Calculated properties

We ran MACE-MPA-0 (machine-learned potential) on Ag_Pt in Pd2PtRu3Si3 (space group #6) (substitution level 1/4) (remark: doubtful: it relaxed to a cell whose proportions differ from the given one's by over 8%) and found that its substitution energy E_sub is 1.56 eV.
We ran HSE06 on Rb substituting for Ba in Ba2LaRuO6 (space group P-1) (1 in 6) (remark: not the ground state; doubtful: it includes the strain energy of another functional's geometry) and found that its substitution energy E_sub is 4.45 eV.
We ran BEEF-vdW on O_N (site 1 of 2) in CN2Zr3 (space group #187) (substitution level 1/12) (remark: doubtful: it includes the strain energy of another functional's geometry) and found that its substitution energy E_sub is -2.08 eV.
When Au_Cd (site 1 of 2) in ordered Mg0.625Cd0.375S (space group #81) (substitution level 1/6) is calculated with HSE06 (remark: doubtful: it includes the strain energy of another functional's geometry), the substitution energy E_sub is 2.99 eV.
We ran r²SCAN+rVV10 on Sb substituting for Ge in GeClBr (space group Pmn21) (1 in 8) and found that its substitution energy E_sub is 1.13 eV.
When Sb substituting for Te (site 2 of 4) in Pb5SnTe6 (space group P2/m) (1 in 12) is calculated with r2SCAN, the substitution energy E_sub is 1.22 eV.
When K substituting for Ta in TaSi2 (space group P3212) (1 in 9) is calculated with PBEsol, the substitution energy E_sub is 6.49 eV.
We ran PBEsol on P_N (site 1 of 4) in N8Sc5Y3 (space group #12) (substitution level 1/16) and found that its substitution energy E_sub is 2.84 eV.
When Co_Ru in Ni4RuTa (space group #216) (substitution level 1/4) is calculated with r2SCAN, the substitution energy E_sub is 0.03 eV.
When Al_Fe in Cl4FePd (space group #82) (substitution level 1/4) is calculated with HSE06, the substitution energy E_sub is -0.70 eV.
We ran PET-MAD-S 1.6 (machine-learned potential) on Ga_In in In2P2Ra (space group #194) (substitution level 1/12) and found that its substitution energy E_sub is 0.19 eV.
When Cd_Hg (site 1 of 2) in BeHg3S4 (space group #121) (substitution level 1/24) is calculated with HSE06 (remark: doubtful: it includes the strain energy of another functional's geometry), the substitution energy E_sub is -1.04 eV.
We ran r2SCAN on Au_Ag in Ag2IrZn8 (space group #71) (substitution level 1/8) and found that its substitution energy E_sub is -0.67 eV.
We ran PET-OMat-S (machine-learned potential) on Se_Ir in pyrite IrO2 (substitution level 1/16) and found that its substitution energy E_sub is 1.66 eV.
We ran HSE06 on W substituting for Ga in Ti2GaC MAX phase (space group P63/mmc) (1 in 8) (remark: doubtful: it includes the strain energy of another functional's geometry) and found that its substitution energy E_sub is 3.38 eV.
When Y_Ti (site 3 of 3) in Ba2O13Ti6 (space group #12) (substitution level 1/12) is calculated with PET-OMAD-S (machine-learned potential), the substitution energy E_sub is -0.55 eV.
When Br_S in S2Se2SnTa (space group #164) (substitution level 1/8) is calculated with OFR2 (remark: doubtful: it includes the strain energy of another functional's geometry), the substitution energy E_sub is 0.32 eV.
We ran r2SCAN on Cd_Sn in Ge2Mn3Sn (space group #191) (substitution level 1/6) and found that its substitution energy E_sub is 0.85 eV.
When Ce substituting for Y in ThSi2-type YSi2 (space group I41/amd) (1 in 10) is calculated with HSE06, the substitution energy E_sub is -0.41 eV.
When As_O (site 1 of 4) in O7Sn2Sr3 (space group #63) (substitution level 1/28) is calculated with PBEsol+D3(BJ) (remark: doubtful: it includes the strain energy of another functional's geometry), the substitution energy E_sub is 6.93 eV.
When Be substituting for N in Ag3NO3Se (space group R3c) (1 in 4) is calculated with PBEsol, the substitution energy E_sub is 0.23 eV.
When Sn substituting for Ga (site 5 of 6) in In2Ga6P7As (space group R3m) (1 in 18) is calculated with r²SCAN+D3(BJ), the substitution energy E_sub is 1.86 eV.
We ran PET-OMat-S (machine-learned potential) on Ga_Zn (site 1 of 3) in SiSr4Zn3 (space group #25) (substitution level 1/12) and found that its substitution energy E_sub is -0.33 eV.
We ran r²SCAN+SOC on Mo_Hf in HfNTa2 (space group #129) (substitution level 1/8) (remark: doubtful: it includes the strain energy of another functional's geometry) and found that its substitution energy E_sub is 2.47 eV.